formula & space group & case & functional & remark & energy of substitution [eV] \\
\hline
PdAu2Zn5 & C2/m & In substituting for Pd, 1 in 4 & hybrid DFT (HSE06) & - & 2.08 \\
NiScLaS$_3$ & P2$_1$/m & Se$_{\mathrm{S}}$ defect (4-fold site), substituted fraction x = 1/12 & mBEEF & doubtful: it includes the strain energy of another functional's geometry & 0.44 \\
Ni3Al2 & Fdd2 & Co substituting for Ni (site 1 of 2), 1 in 18 & hybrid DFT (HSE06) & doubtful: it includes the strain energy of another functional's geometry & 1.31 \\
eta-Ni$_2$Ti$_4$O & - & N$_{\mathrm{O}}$ defect, substituted fraction x = 1/4 & DFT (r2SCAN) & - & 1.66 \\
Zn$_4$ScCa & F$\bar{4}$3m & Al$_{\mathrm{Zn}}$ defect, substituted fraction x = 1/16 & DFT (PBEsol) & - & -0.20 \\
chalcopyrite ZnGeP2 & I-42d & Ti substituting for Ge, 1 in 8 & hybrid DFT (HSE06) & - & -0.51 \\
Pt$_2$Ti$_2$SSe$_7$ & P3m1 & Sb$_{\mathrm{Se}}$ defect (site 6 of 7), substituted fraction x = 1/21 & rVV10 & - & 1.59 \\
SnIrZr & P$\bar{6}$2c & Cd$_{\mathrm{Sn}}$ defect, substituted fraction x = 1/12 & DFT (r2SCAN) & doubtful & 0.93 \\
Al$_2$Co$_2$RhIrTi$_2$ & P$\bar{4}$m2 & Nb$_{\mathrm{Ti}}$ defect, substituted fraction x = 1/8 & SevenNet-l3i5 (machine-learned potential) & - & 1.13 \\
Sn$_5$Ge$_3$Si$_4$ & Pm & P$_{\mathrm{Si}}$ defect (next to 2 Ge and 2 Si), substituted fraction x = 1/8 & DFT (r2SCAN) & - & 0.41 \\
AlCuSTe & I2$_1$2$_1$2$_1$ & As$_{\mathrm{S}}$ defect, substituted fraction x = 1/8 & PET-OMAD-S (machine-learned potential) & - & 1.44 \\
Ta$_2$CN & Cmc2$_1$ & S$_{\mathrm{N}}$ defect, substituted fraction x = 1/8 & rev-vdW-DF2 & doubtful: it includes the strain energy of another functional's geometry & 1.30 \\
MAX-phase GaTi$_2$N & - & Ni$_{\mathrm{Ga}}$ defect, substituted fraction x = 1/8 & DFT (PBEsol) & - & 1.15 \\
Cu11Ga3 & Pm & In substituting for Ga (site 1 of 2), 1 in 6 & OFR2 & doubtful: it includes the strain energy of another functional's geometry & 0.60 \\
Au$_2$Nb & P6/mmm & Sn$_{\mathrm{Au}}$ defect, substituted fraction x = 1/18 & DFT (PBEsol) & doubtful & 1.01 \\
AlB$_6$N$_7$ & C2 & Ga$_{\mathrm{B}}$ defect (site 3 of 3), substituted fraction x = 1/24 & hybrid DFT (HSE06) & doubtful: it includes the strain energy of another functional's geometry & 3.43 \\
ZnPd$_8$Mg$_2$ & Cmmm & In$_{\mathrm{Mg}}$ defect, substituted fraction x = 1/6 & PET-OMat-S (machine-learned potential) & - & 0.19 \\
Al$_6$CoRh$_2$Ru$_3$ & C2/m & Pd$_{\mathrm{Ru}}$ defect (site 1 of 2), substituted fraction x = 1/6 & hybrid DFT (HSE06) & - & -0.65 \\
B2 GaCo & - & Sn$_{\mathrm{Co}}$ defect, substituted fraction x = 1/16 & PET-OMat-S (machine-learned potential) & - & 3.52 \\
ordered Hf$_{0.5}$Ti$_{1.5}$Al & P$\bar{3}$m1 & Pb$_{\mathrm{Al}}$ defect, substituted fraction x = 1/12 & DFT (r2SCAN) & - & 0.75 \\
Hf3Ta2NbC6 & P3m1 & Ti substituting for Hf (site 2 of 3), 1 in 9 & OFR2 & doubtful: it includes the strain energy of another functional's geometry & 0.37 \\
TiZr$_3$Sb$_2$As$_2$ & P3m1 & Ta$_{\mathrm{Zr}}$ defect (site 2 of 3), substituted fraction x = 1/12 & r²SCAN+SOC & doubtful: it includes the strain energy of another functional's geometry & 2.07 \\
gallium(III) sulfide & Cm & Ge$_{\mathrm{Ga}}$ defect (site 4 of 4), substituted fraction x = 1/12 & MACE-MPA-0 (machine-learned potential) & - & 1.66 \\
orthorhombic lanthanum cuprate & - & Ga$_{\mathrm{Cu}}$ defect, substituted fraction x = 1/4 & DFT (PBEsol) & - & -2.29 \\